DFT results

We ran r2SCAN + a Boltzmann size-effect model on orthorhombic Ge2Lu [Cmcm, No. 63] ((011)-oriented single crystal, current direction [100], completely diffuse boundary scattering at the surfaces) (remark: not checked against measurements; its bulk resistivity comes from a calculation that missed its lab check) and found that its 295 K resistivity of a 5 nm-thick film is 40.1 μΩ-cm, its 295 K resistivity of a 10 nm-thick film is 30.7 μΩ-cm and its 295 K resistivity of a 20 nm-thick film is 26.1 μΩ-cm.
When hexagonal Li5N3Ni3 [P-62m, No. 189] (no grain boundaries, completely diffuse surface scattering, orientation average) is calculated with PBEsol + a Boltzmann size-effect model (remark: not checked against measurements; its bulk resistivity comes from a calculation that missed its lab check), the 295 K resistivity of a 5 nm-thick film is 247 μΩ-cm, the 295 K resistivity of a 10 nm-thick film is 140 μΩ-cm, the 295 K resistivity of a 20 nm-thick film is 85.2 μΩ-cm and the 295 K resistivity of a 50 nm-thick film is 52.7 μΩ-cm.
We ran RPBE + a Boltzmann size-effect model on MgCu2-type Al2Sc (no grain boundaries, completely diffuse surface scattering, orientation average) (remark: not checked against measurements; its bulk resistivity comes from a calculation that missed its lab check) and found that its 295 K resistivity of a 5 nm-thick film is 32.9 μΩ-cm, its 295 K resistivity of a 10 nm-thick film is 25.9 μΩ-cm, its 295 K resistivity of a 20 nm-thick film is 22.3 μΩ-cm and its 295 K resistivity of a 50 nm-thick film is 20.2 μΩ-cm.
When ThCr2Si2-type Co2ScSi2 (single-crystalline, (101) top surface, in-plane current with I ⟂ [010], specularity parameter p = 0 at all surfaces) is calculated with r2SCAN + a Boltzmann size-effect model (remark: not checked against measurements; its bulk resistivity comes from a calculation that missed its lab check), the 295 K resistivity of a 5 nm-thick film is 19.5 μΩ-cm, the 295 K resistivity of a 10 nm-thick film is 15.0 μΩ-cm and the 295 K resistivity of a 20 nm-thick film is 12.6 μΩ-cm.
We ran PBEsol + a Boltzmann size-effect model on hcp Re [P63/mmc] ((0001) top surface, current along [11-20], single crystal with fully diffuse surfaces) (remark: the lattice has imaginary phonons at 295 K in one or more functionals) and found that its 295 K resistivity of a 5 nm-thick film is 23.0 μΩ-cm, its 295 K resistivity of a 10 nm-thick film is 18.4 μΩ-cm and its 295 K resistivity of a 20 nm-thick film is 16.1 μΩ-cm.
When ε-dititanium nitride (no grain boundaries, completely diffuse surface scattering, orientation average) is calculated with r2SCAN + a Boltzmann size-effect model (remark: not checked against measurements; its bulk resistivity comes from a calculation that missed its lab check), the 295 K resistivity of a 5 nm-thick film is 45.9 μΩ-cm, the 295 K resistivity of a 10 nm-thick film is 37.4 μΩ-cm, the 295 K resistivity of a 20 nm-thick film is 33.1 μΩ-cm and the 295 K resistivity of a 50 nm-thick film is 30.7 μΩ-cm.
When cubic GeNi2Zn [Fm-3m, No. 225] (no grain boundaries, completely diffuse surface scattering, orientation average) is calculated with r2SCAN + a Boltzmann size-effect model (remark: not checked against measurements; its bulk resistivity comes from a calculation that missed its lab check), the 295 K resistivity of a 5 nm-thick film is 22.2 μΩ-cm, the 295 K resistivity of a 10 nm-thick film is 18.2 μΩ-cm, the 295 K resistivity of a 20 nm-thick film is 16.2 μΩ-cm and the 295 K resistivity of a 50 nm-thick film is 14.9 μΩ-cm.
When Heusler AlHfNi2 [Fm-3m, No. 225] (no grain boundaries, completely diffuse surface scattering, orientation average) is calculated with r2SCAN + SOC + a Boltzmann size-effect model (remark: not checked against measurements; its bulk resistivity comes from a calculation that missed its lab check), the 295 K resistivity of a 5 nm-thick film is 50.2 μΩ-cm, the 295 K resistivity of a 10 nm-thick film is 44.3 μΩ-cm, the 295 K resistivity of a 20 nm-thick film is 41.6 μΩ-cm and the 295 K resistivity of a 50 nm-thick film is 40.1 μΩ-cm.
When Heusler Ga2LiRh ((111)-oriented single crystal, current direction [10-1], completely diffuse boundary scattering at the surfaces) is calculated with r2SCAN + a Boltzmann size-effect model (remark: not checked against measurements; its bulk resistivity comes from a calculation that missed its lab check), the 295 K resistivity of a 5 nm-thick film is 24.7 μΩ-cm, the 295 K resistivity of a 10 nm-thick film is 20.3 μΩ-cm and the 295 K resistivity of a 20 nm-thick film is 18.3 μΩ-cm.
We ran r2SCAN + a Boltzmann size-effect model on orthorhombic Al6Re [Cmcm, No. 63] (single-crystalline, (010) top surface, in-plane current with I ⟂ [100], specularity parameter p = 0 at all surfaces) (remark: not checked against measurements; its bulk resistivity comes from a calculation that missed its lab check) and found that its 295 K resistivity of a 5 nm-thick film is 69.7 μΩ-cm, its 295 K resistivity of a 10 nm-thick film is 55.6 μΩ-cm and its 295 K resistivity of a 20 nm-thick film is 48.3 μΩ-cm.
When Laves phase Cu3Mg2Si (single-crystalline, (10-10) top surface, in-plane current with I ⟂ [-12-10], specularity parameter p = 0 at all surfaces) is calculated with r2SCAN + a Boltzmann size-effect model (remark: not checked against measurements; its bulk resistivity comes from a calculation that missed its lab check), the 295 K resistivity of a 5 nm-thick film is 10.3 μΩ-cm, the 295 K resistivity of a 10 nm-thick film is 7.54 μΩ-cm and the 295 K resistivity of a 20 nm-thick film is 5.99 μΩ-cm.
We ran r2SCAN + a Boltzmann size-effect model on tetragonal tungsten silicide [I4/mmm, No. 139] ((001)-oriented single crystal, current direction [100], completely diffuse boundary scattering at the surfaces) (remark: not checked against measurements; its bulk resistivity comes from a calculation that missed its lab check) and found that its 295 K resistivity of a 5 nm-thick film is 23.3 μΩ-cm, its 295 K resistivity of a 10 nm-thick film is 18.9 μΩ-cm and its 295 K resistivity of a 20 nm-thick film is 16.4 μΩ-cm.
We ran r2SCAN + a Boltzmann size-effect model on orthorhombic Rh2Si [Pnma, No. 62] (single-crystalline, (110) top surface, in-plane current with I ⟂ [1-10], specularity parameter p = 0 at all surfaces) (remark: not checked against measurements; its bulk resistivity comes from a calculation that missed its lab check) and found that its 295 K resistivity of a 5 nm-thick film is 51.4 μΩ-cm, its 295 K resistivity of a 10 nm-thick film is 46.6 μΩ-cm and its 295 K resistivity of a 20 nm-thick film is 44.3 μΩ-cm.
We ran RPBE + a Boltzmann size-effect model on L10 PtZn [P4/mmm] (averaged over orientations, single crystal with fully diffuse surfaces) (remark: not checked against measurements; its bulk resistivity comes from a calculation that missed its lab check) and found that its 295 K resistivity of a 5 nm-thick film is 13.4 μΩ-cm, its 295 K resistivity of a 10 nm-thick film is 8.98 μΩ-cm, its 295 K resistivity of a 20 nm-thick film is 6.47 μΩ-cm and its 295 K resistivity of a 50 nm-thick film is 4.79 μΩ-cm.
We ran r2SCAN + a Boltzmann size-effect model on η2-CuAl [C2/m] ((001) top surface, current in that plane and perpendicular to [010], single crystal with fully diffuse surfaces) (remark: not checked against measurements; its bulk resistivity comes from a calculation that missed its lab check) and found that its 295 K resistivity of a 5 nm-thick film is 18.9 μΩ-cm, its 295 K resistivity of a 10 nm-thick film is 12.9 μΩ-cm and its 295 K resistivity of a 20 nm-thick film is 9.46 μΩ-cm.
When delta-Ga3Ni5 (upper face (010), I parallel to the (010) plane and ⊥ [001], single grain, diffuse surfaces (p = 0), lattice parameters with a less than b) is calculated with r2SCAN + a Boltzmann size-effect model (remark: not checked against measurements; its bulk resistivity comes from a calculation that missed its lab check), the 295 K resistivity of a 5 nm-thick film is 22.1 μΩ-cm, the 295 K resistivity of a 10 nm-thick film is 17.2 μΩ-cm and the 295 K resistivity of a 20 nm-thick film is 14.3 μΩ-cm.
When ε-Cu3Sn [Pmmn, No. 59] (upper face (111), I parallel to the (111) plane and ⊥ [10-1], single grain, diffuse surfaces (p = 0), lattice parameters with a less than b) is calculated with r2SCAN + a Boltzmann size-effect model (remark: not checked against measurements; its bulk resistivity comes from a calculation that missed its lab check), the 295 K resistivity of a 5 nm-thick film is 15.1 μΩ-cm, the 295 K resistivity of a 10 nm-thick film is 10.8 μΩ-cm and the 295 K resistivity of a 20 nm-thick film is 8.45 μΩ-cm.
We ran r2SCAN + a Boltzmann size-effect model on beta-zirconium monosilicide [Cmcm, No. 63] ((011)-oriented single crystal, current direction [100], completely diffuse boundary scattering at the surfaces) (remark: not checked against measurements; its bulk resistivity comes from a calculation that missed its lab check) and found that its 295 K resistivity of a 5 nm-thick film is 46.8 μΩ-cm, its 295 K resistivity of a 10 nm-thick film is 31.5 μΩ-cm and its 295 K resistivity of a 20 nm-thick film is 23.1 μΩ-cm.
When B2 InPd ((110)-oriented single crystal, current direction [001], completely diffuse boundary scattering at the surfaces) is calculated with r2SCAN + a Boltzmann size-effect model (remark: not checked against measurements; its bulk resistivity comes from a calculation that missed its lab check), the 295 K resistivity of a 5 nm-thick film is 18.0 μΩ-cm, the 295 K resistivity of a 10 nm-thick film is 14.5 μΩ-cm and the 295 K resistivity of a 20 nm-thick film is 12.4 μΩ-cm.
When A15 Mo3Ge [Pm-3n] ((110) top surface, current along [001], single crystal with fully diffuse surfaces) is calculated with r2SCAN + a Boltzmann size-effect model (remark: not checked against measurements; its bulk resistivity comes from a calculation that missed its lab check), the 295 K resistivity of a 5 nm-thick film is 24.4 μΩ-cm, the 295 K resistivity of a 10 nm-thick film is 19.7 μΩ-cm and the 295 K resistivity of a 20 nm-thick film is 17.3 μΩ-cm.
When hexagonal Ge2Ni3Sr [P6_3/mmc, No. 194] ((11-20)-oriented single crystal, current direction [1-100], completely diffuse boundary scattering at the surfaces) is calculated with r2SCAN + a Boltzmann size-effect model (remark: not checked against measurements; its bulk resistivity comes from a calculation that missed its lab check), the 295 K resistivity of a 5 nm-thick film is 16.3 μΩ-cm, the 295 K resistivity of a 10 nm-thick film is 12.7 μΩ-cm and the 295 K resistivity of a 20 nm-thick film is 10.6 μΩ-cm.
We ran r2SCAN + a Boltzmann size-effect model on orthorhombic CuMg2 [Fddd, No. 70] ((100) top surface, in-plane current perpendicular to [010], single crystal, fully diffuse surfaces, axes chosen so that a < b < c) (remark: not checked against measurements; its bulk resistivity comes from a calculation that missed its lab check) and found that its 295 K resistivity of a 5 nm-thick film is 22.1 μΩ-cm, its 295 K resistivity of a 10 nm-thick film is 15.5 μΩ-cm and its 295 K resistivity of a 20 nm-thick film is 11.6 μΩ-cm.
When LuPd2Si2 [I4/mmm] (averaged over orientations, single crystal with fully diffuse surfaces) is calculated with r2SCAN + a Boltzmann size-effect model (remark: not checked against measurements; its bulk resistivity comes from a calculation that missed its lab check), the 295 K resistivity of a 5 nm-thick film is 30.4 μΩ-cm, the 295 K resistivity of a 10 nm-thick film is 24.2 μΩ-cm, the 295 K resistivity of a 20 nm-thick film is 20.9 μΩ-cm and the 295 K resistivity of a 50 nm-thick film is 19.0 μΩ-cm.
When cubic Ga2IrLi [Fm-3m, No. 225] (single-crystalline, (111) top surface, in-plane current with I ⟂ [10-1], specularity parameter p = 0 at all surfaces) is calculated with r2SCAN + a Boltzmann size-effect model (remark: not checked against measurements; its bulk resistivity comes from a calculation that missed its lab check), the 295 K resistivity of a 5 nm-thick film is 25.5 μΩ-cm, the 295 K resistivity of a 10 nm-thick film is 21.4 μΩ-cm and the 295 K resistivity of a 20 nm-thick film is 19.3 μΩ-cm.